DFT results

r2SCAN run on Al4MnCo2 (space group I4mm) (remark: not the ground state; doubtful) finished: DOS within ~0.2 eV of E_F = 0.611 states/eV per atom, Hill-averaged shear modulus G_H = 76.60 GPa, modulus of elasticity (Hill average) = 196.3 GPa, Hill-averaged Poisson ratio = 0.281, polycrystalline longitudinal sound velocity = 6.904 km/s, polycrystalline transverse sound velocity = 3.808 km/s
PBEsol run on CSi4 (space group Imm2), +1.5% (001) biaxial strain (remark: doubtful: the k-mesh, or the interpolation on it, may be too coarse) finished: DOS within ~0.2 eV of E_F = 0.052 states/eV per atom
TASK run on PbCuSc (space group P-62m), +0.8% (10-10) biaxial strain finished: DOS within ~0.2 eV of E_F = 0.165 states/eV per atom
PBEsol run on Mo2Ti3C2N3 (space group R3m), 4 GPa finished: DOS within ~0.2 eV of E_F = 0.425 states/eV per atom